Simulation summary

intermetallic Ni3Ga7 in No. 229 / HSE / density of states within about 0.4 eV of the Fermi energy 0.192 states/eV per atom
intermetallic MgAg2Zn in No. 225, Au replacing Mg (AuMg), 1 in 8 / HSE / density of states within about 0.4 eV of the Fermi energy 0.258 states/eV per atom
C6Ge2Si5Sn3 in No. 160 / r²SCAN+rVV10 / density of states within about 0.4 eV of the Fermi energy 0.122 states/eV per atom
Co2Si (dicobalt silicide) in No. 62, Al replacing Co (AlCo) (site 2 of 2), 1 in 16 / r²SCAN / density of states within about 0.4 eV of the Fermi energy 0.581 states/eV per atom / spin polarisation near the Fermi level -26.82 % / net μ_spin per cell 9.13 μB / maximum atom-resolved spin moment 1.035 μB
titanium gallium carbide (Ti3GaC) in No. 65 / r²SCAN / density of states within about 0.4 eV of the Fermi energy 0.631 states/eV per atom
TaPt2Ni in F222 / r²SCAN+rVV10 / density of states within about 0.4 eV of the Fermi energy 0.437 states/eV per atom
yttrium manganese iridium silicide (Y2MnIr4Si3) in No. 115, Zr replacing Y (ZrY), 1 in 8 / GGA-PBEsol (remark: not the ground state) / density of states within about 0.4 eV of the Fermi energy 0.593 states/eV per atom / spin polarisation near the Fermi level -7.24 % / net μ_spin per cell 5.809 μB / maximum atom-resolved spin moment 1.708 μB
Ca5P2Sb in No. 140, neutral Ca self-interstitial (Ca_i), 32-atom cell / r²SCAN+D3(BJ) / density of states within about 0.4 eV of the Fermi energy 0.224 states/eV per atom
NiSi (nickel monosilicide) in No. 59 / r²SCAN+rVV10 / density of states within about 0.4 eV of the Fermi energy 0.256 states/eV per atom
intermetallic MgCu2Zn10 in No. 2 / r²SCAN+D3(BJ) / density of states within about 0.4 eV of the Fermi energy 0.297 states/eV per atom
WRh2 in Pnma / WC / density of states within about 0.4 eV of the Fermi energy 0.583 states/eV per atom
intermetallic Ir2Ni in No. 62 / rev-vdW-DF2 / density of states within about 0.4 eV of the Fermi energy 1.343 states/eV per atom
rock-salt yttrium monoselenide in No. 225, S replacing Se (SSe), 1 in 27 / GGA-PBEsol / density of states within about 0.4 eV of the Fermi energy 0.447 states/eV per atom
hafnium niobium titanium carbide (Hf3NbTi2C6) in No. 12, neutral Hf antisite on the Ti site (HfTi), 24-atom cell / HSEsol / density of states within about 0.4 eV of the Fermi energy 0.140 states/eV per atom
intermetallic MoFeGa in No. 189 / r²SCAN / density of states within about 0.4 eV of the Fermi energy 0.527 states/eV per atom
Ti8Ta2C5 in P-1, neutral Ti vacancy (site 2 of 4), 30-atom cell / r²SCAN / density of states within about 0.4 eV of the Fermi energy 0.616 states/eV per atom